DFT results

[PBE0-D3(BJ)//ωB97X-D3(BJ)] dissociative attachment process e + SnClI → I⁻ + SnCl in the gas phase (remark: not checked against measurements): thermochemical threshold energy at 0 K = -0.21 eV
[r2SCAN+rVV10] hydrogen-free a-SiOC containing 9 at.% carbon (Si42C10O64 cell), one CH4 molecule, at the saddle point of the bottleneck found in one amorphous cell, encircled by 12 Si, 1 C and 11 O atoms, centered 2.7 Å from the closest unperturbed network atom, H and O making the closest contact at 2.16 Å (remark: the glass is a bond-switching model): Bader charge of the molecule = 0.03 e, longest bond length in the molecule = 1.092 Å, largest displacement of an atom of the glass = 0.19 Å, strain energy of the glass = 0.05 eV